CrMgSi [P4/nmm, No. 129] by DFT-r2SCAN -> R(58.4 nm) from TDDFT 4 %, R(30.4 nm) from TDDFT 0.02 %, TDDFT absorption depth at 58.4 nm 36.1 nm, TDDFT absorption depth at 30.4 nm 116.2 nm
keutschite (AgAsCu2S4) by DFT-r2SCAN -> R(58.4 nm) from TDDFT 9.7 %, R(30.4 nm) from TDDFT 0.27 %, TDDFT absorption depth at 58.4 nm 13.8 nm, TDDFT absorption depth at 30.4 nm 36.1 nm